compound & method & remark & energy required to break the bond at T = 0 K [eV] \\
\hline
dissociation of WF3(OH) into WF2(OH) and F in the gas phase & r2SCAN-D4//ωB97X-D3(BJ) & not checked against measurements; a ground state's spin is unsure & 5.61 \\
Rh(NO) + CO dissociation channel of the isolated Rh(CO)(NO) molecule & PBE0-D3(BJ)//ωB97X-D3(BJ) & not checked against measurements & 2.06 \\